{"formula": "BaCa₂Sn", "sg": "Cmcm", "case": "(001) surface, t_film = 9.0 Å", "xc": "rev-vdW-DF2", "work function [eV]": 2.53}
{"formula": "Y2Sb", "sg": "P4/nmm", "case": "(100) surface, 6.6 Å film", "xc": "r2SCAN+SOC", "calculated band gap [eV]": 0.00}
{"formula": "CsBeF₃", "sg": "P2₁2₁2₁", "case": "(100) surface, t_film = 9.6 Å", "xc": "sX-LDA", "calculated smallest direct gap [eV]": 8.215}
{"formula": "Mg9In2Sn", "sg": "P4/mmm", "case": "neutral N interstitial, 24-atom cell", "xc": "HSE03", "density of states within about 0.4 eV of the Fermi level [states/eV per atom]": 0.364}
{"formula": "MgZnIn", "sg": "P6̄m2", "xc": "r2SCAN+SOC", "density of states within about 0.2 eV of the Fermi level [states/eV per atom]": 0.329, "mean Fermi velocity [10⁵ m/s]": 12.47}
{"formula": "CoSn2", "case": "(100) film, about 13 Å thick", "xc": "HSE06 hybrid DFT", "calculated band gap [eV]": 0.00}
{"formula": "Ag₂CuSnSe₄", "sg": "I4̄2m", "case": "(100) surface, t_film = 11.4 Å", "xc": "r2SCAN+D3(BJ)", "surface energy [J/m2]": 0.68}
{"formula": "Si₃C₂Ge", "sg": "Pmn2₁", "case": "(100) surface, t_film = 7.8 Å", "xc": "DFT (PBEsol)", "remark": "doubtful: the gap is so narrow that the bands may be crossed or inverted", "calculated band gap [eV]": 0.08}
{"formula": "BaMgO₂", "sg": "P3₁21", "xc": "mBEEF", "volume [Å³/atom]": 17.0}
{"formula": "Pd₂Cu₃Ga₈", "sg": "Cmmm", "xc": "optPBE-vdW", "remark": "doubtful: it includes the strain energy of another functional's geometry", "energy of formation [eV/atom]": -0.18}
{"formula": "LaScAl₂", "sg": "P4/mmm", "case": "(110) surface, t_film = 7.5 Å", "xc": "DFT (PBEsol)", "surface energy [J/m2]": 1.21}
{"formula": "Li₃AlGa₂O₆", "sg": "C2/m", "case": "Zn dopant on a Li site (site 2 of 2), 1-in-12 replacement", "xc": "DFT (PBEsol)", "substitution energy [eV]": 4.45}
{"formula": "Mg₈Ga", "sg": "I4/mmm", "xc": "DFT (PBEsol)", "density of states within about 0.2 eV of the Fermi level [states/eV per atom]": 0.393, "shear modulus (Hill average) [GPa]": 18.67, "Young's modulus (Hill average) [GPa]": 48.40, "elastic constant C11 [GPa]": 70.27, "elastic constant C12 [GPa]": 17.68, "elastic constant C13 [GPa]": 31.35}
{"formula": "ScZrInGa", "sg": "P4mm", "case": "(110) surface, 8.7 Å film", "xc": "WC", "density of states within about 0.2 eV of the Fermi level [states/eV per atom]": 0.978}
{"formula": "lanthanum diarsenide (LaAs₂)", "sg": "P2₁/c", "xc": "r2SCAN+SOC", "calculated smallest direct gap [eV]": 0.958}
{"formula": "Ti₂V₂AlN₃", "sg": "P6₃/mmc", "case": "O dopant on a N site (next to 6 Ti), 16.7% O doping", "xc": "DFT-LDA", "density of states within about 0.4 eV of the Fermi level [states/eV per atom]": 0.543}